Calculations on a gain peak (mostly the antisymmetric Si-H stretch of SiH3 bonded to Ge) in the infrared difference spectrum (after less before, reacting groups only, field normal to the surface, 20 cm-1 line width) of the step Si2H6(g) → SiH3* + SiH3* (at neighbouring atoms of two dimers in one row (bare Ge and bare Ge)) on (001) face of silicon (2×1 structure, rest of the surface covered with H) (in-plane cell area of 2.4 nm²) with r2SCAN+rVV10 (remark: the product may have lower forms) yield a harmonic frequency of 2218 cm-1.